First-principles data

compound & case & functional & remark & Mo 3d5/2 core-level binding energy (CLBE, Fermi-level reference, aligned to one measured peak) [eV] & Mo 3d5/2 chemical shift referenced to the substrate's own Mo 3d5/2 line [eV] \\
\hline
bare (110)-oriented molybdenum surface & surface Mo atom (bonded to 10 Mo, and to C of the adsorbate; level with the adsorbate-free surface's top heavy atom; one of 2 alike) beside intact adsorbed aniline, coverage 0.89 per nm² & RPBE ΔSCF on r2SCAN+rVV10 geometries & its lab check passed, but had no case like this & 227.68 & -0.21 \\